* methylated amorphous SiO2 with 2.8 × 10¹⁴ Si-CH3/cm² and 1.4 × 10¹⁴ OH/cm² (SiOCH model), reaction O-[C3H9Si]* + Ta(NMe2)5 → O-Ta(NMe2)4* + [C3H9Si]NMe2 (Ta(NMe2)5 = pentakis(dimethylamido)tantalum) at a full inhibitor layer of (dimethylamino)trimethylsilane (bound by SiMe3(NMe2) + H* → SiC3H9* + C2H7N; 0.7 per nm²), 1.45 nm² cell, gas at 10 Pa: transition-state theory on optB88-vdW//r²SCAN+rVV10 (remark: not checked against measurements; a higher saddle may lie on the way; from a constrained structure, not a true saddle; one patch of a glass that a learned potential made; the separated products may be too high; the slab may have a lower form; with estimated vibrations) log10 of the net rate per site in s⁻¹, ignoring competing reactions (150 °C) -21.5, log10 of the net rate per site in s⁻¹, ignoring competing reactions (250 °C) -17.8, log10 of the net rate per site in s⁻¹, ignoring competing reactions (350 °C) -15.2
* a-Si3N4 slab terminated by NH2 (4.3 nm⁻²) and NH (4.3 nm⁻²), reaction Ru(C6H6)(chd) → Ru(C6H6)* + chd (Ru(C6H6)(chd) = (benzene)(1,3-cyclohexadiene)ruthenium) at a full inhibitor layer of acetic acid (bound by AcOH + NH2* → C2H3O2* + NH3; 4.3 per nm²), 1.16 nm² cell, gas at 10 Pa: transition-state theory on HSE06-D3(BJ)//r²SCAN+rVV10 (remark: not checked against measurements; from a constrained structure, not a true saddle; its edge-sharing tetrahedra may be unusually reactive; one patch of a glass that a learned potential made; the constraint may raise the top; the slab has a lower form; the true top may be higher; with estimated vibrations) log10 of the net rate per site in s⁻¹, ignoring competing reactions (150 °C) -37.6, log10 of the net rate per site in s⁻¹, ignoring competing reactions (250 °C) -30.5, log10 of the net rate per site in s⁻¹, ignoring competing reactions (350 °C) -25.7